Q: What does r2SCAN give for AlMoO₃ (P2₁/m)?
A: The magnetization M is 0.0 μB/atom.

Task: estimate the r2SCAN+rVV10 result for Sb₄Te₂S (R3̄m).
Answer: magnetization M 0.0 μB/atom